Computed values

monoclinic Pt$_4$MgGa$_5$ (Cm), uniaxial strain ε = +2% along [001] / PBEsol / electronic density of states near the Fermi level (within about 0.2 eV) 0.263 states/eV per atom / ΔE vs. the undeformed cell 2.455 meV atom⁻¹ / axial stress under uniaxial loading (tensile positive) 2.386 GPa
rhombohedral WTi$_2$Si$_2$C$_5$ (R3m) / SCAN / electronic density of states near the Fermi level (within about 0.2 eV) 0.325 states/eV per atom
hexagonal Ba$_4$Pt$_2$AuZn (P-6m2) / r2SCAN+SOC / electronic density of states near the Fermi level (within about 0.2 eV) 0.696 states/eV per atom
tetragonal Ti$_4$PdCu (I422) / revTPSS / electronic density of states near the Fermi level (within about 0.2 eV) 1.423 states/eV per atom
orthorhombic tantalum(IV) selenide (TaSe$_2$) (Fmm2), (010) plane strained biaxially by -2% / optB86b-vdW / electronic density of states near the Fermi level (within about 0.2 eV) 0.809 states/eV per atom / mean magnitude of the group velocity on the Fermi surface 2.635 10⁵ m/s
monoclinic Ca$_2$Pt$_2$GaSn$_3$ (Cm), under 1 GPa / HISS+SOC / electronic density of states near the Fermi level (within about 0.2 eV) 0.245 states/eV per atom
orthorhombic Ru$_2$PtAl$_3$ (Cmmm) / HSE06 (remark: doubtful: the average over energy may be far from the value at the Fermi level itself, and can even change the other way) / electronic density of states near the Fermi level (within about 0.2 eV) 0.167 states/eV per atom
Co2Al3 (P-3m1) / LDA / electronic density of states near the Fermi level (within about 0.2 eV) 0.761 states/eV per atom
rhombohedral Sc$_2$STe$_2$ (R-3m) / GAM / electronic density of states near the Fermi level (within about 0.2 eV) 0.085 states/eV per atom
Ti2PSe2 (R-3m) / rev-vdW-DF2 / electronic density of states near the Fermi level (within about 0.2 eV) 0.424 states/eV per atom
orthorhombic Sc$_2$SbTe (Pmmn), fixed Sc$_2$SbSe cell / r2SCAN+D3(BJ)-ATM / electronic density of states near the Fermi level (within about 0.2 eV) 0.415 states/eV per atom
orthorhombic ScGaGe (Cmcm), fixed ScSiGe cell / r2SCAN / electronic density of states near the Fermi level (within about 0.2 eV) 0.359 states/eV per atom / VRH shear modulus G 41.42 GPa / E$_{Hill}$ 109.2 GPa / Poisson's ratio (Hill) 0.318 / isotropic aggregate V$_P$ 5.128 km s⁻¹ / polycrystalline transverse sound velocity 2.651 km s⁻¹
ZrNi2Si2 (I4/mmm), +2% biaxial strain in the (001) plane / TM / electronic density of states near the Fermi level (within about 0.2 eV) 0.535 states/eV per atom / ΔE vs. the undeformed cell 7.376 meV atom⁻¹ / average in-plane stress (σ$_{xx}$ + σ$_{yy}$)/2 (tensile > 0) 4.651 GPa
SrCrF6 (Fm-3m) / r2SCAN+SOC (remark: doubtful: the run may have ended in a false, metastable or unconverged electronic or spin state) / electronic density of states near the Fermi level (within about 0.2 eV) 0.969 states/eV per atom
orthorhombic Lu$_3$Pb$_7$ (Cmmm) / PBEsol (remark: doubtful) / electronic density of states near the Fermi level (within about 0.2 eV) 0.461 states/eV per atom
hexagonal ZrNi$_2$Cd$_3$ (P6/mmm), fixed ZrNi$_2$Zn$_3$ cell / PBEsol / electronic density of states near the Fermi level (within about 0.2 eV) 0.660 states/eV per atom / maximum spin magnetic moment on a single atom 0.000 Bohr magnetons
tetragonal LaIr$_2$Zn$_2$ (I4/mmm) / HISS / electronic density of states near the Fermi level (within about 0.2 eV) 0.279 states/eV per atom
cubic Ag$_3$BiO$_4$ (P-43m) / HSE06 / electronic density of states near the Fermi level (within about 0.2 eV) 0.260 states/eV per atom
tetragonal LuNb$_2$Al$_4$ (I4/mmm), (001) plane strained biaxially by +1% / optB88-vdW / electronic density of states near the Fermi level (within about 0.2 eV) 0.513 states/eV per atom
HfVMo2N4 (P3m1), +0.5% biaxial strain in the (0001) plane / r2SCAN (remark: doubtful: the average over energy may be far from the value at the Fermi level itself, and can even change the other way) / electronic density of states near the Fermi level (within about 0.2 eV) 0.450 states/eV per atom
orthorhombic Sc$_4$Sb$_3$Se (Cmmm) / SCAN / electronic density of states near the Fermi level (within about 0.2 eV) 0.298 states/eV per atom
monoclinic PtGe$_4$S$_2$Te$_3$ (Cm) / HSE06 / electronic density of states near the Fermi level (within about 0.2 eV) 0.304 states/eV per atom
tetragonal NbMn$_2$Fe (P4/mmm) / r2SCAN (remark: doubtful: it relaxed to a cell whose proportions differ from the given one's by over 8%) / electronic density of states near the Fermi level (within about 0.2 eV) 0.760 states/eV per atom / mean magnitude of the group velocity on the Fermi surface 3.423 10⁵ m/s / spin polarization near E$_F$ -62.35 % / VRH shear modulus G 43.04 GPa / E$_{Hill}$ 114.5 GPa / elastic constant C$_{11}$ 132.8 GPa
orthorhombic MgZrSc$_5$Sn (Amm2) / r2SCAN+rVV10 / electronic density of states near the Fermi level (within about 0.2 eV) 1.529 states/eV per atom